1. tetragonal Cr2CuSe4 (I41/amd, #141), Co-for-Cr substitution, 1 in 8: DFT (LDA) substitution energy E_sub 0.28 eV
2. trigonal Ge3Si3C2 (P3m1, #156), Al-for-Si substitution (site 2 of 3), 1 in 12: PET-OMAD-S (machine-learned potential) substitution energy E_sub -1.13 eV
3. rhombohedral In2TeP (R-3m, #166), Cl-for-P substitution, 1 in 7: DFT (LDA) substitution energy E_sub -1.38 eV
4. trigonal Ge5Si3 (P3m1, #156), Sb-for-Ge substitution (site 5 of 5), 1 in 20: DFT-PBE substitution energy E_sub 0.82 eV
5. CGe2Si5 (R3m), Ga substituting for Ge (site 2 of 2), 1 in 8: WC (remark: doubtful: it includes the strain energy of another functional's geometry) substitution energy E_sub 0.32 eV
6. RuVCN (P3m1), W substituting for V (next to 6 N), 1 in 8: DFT-r2SCAN (remark: doubtful) substitution energy E_sub 1.52 eV
7. tetragonal AuZr2 (I4/mmm, #139), Pt-for-Au substitution, 1 in 9: SevenNet-l3i5 (machine-learned potential) substitution energy E_sub -0.68 eV
8. rhombohedral Sn4S5Se3 (R3m, #160), Bi-for-Sn substitution (next to 3 S and 3 Se), 1 in 8: DFT-r2SCAN substitution energy E_sub 1.17 eV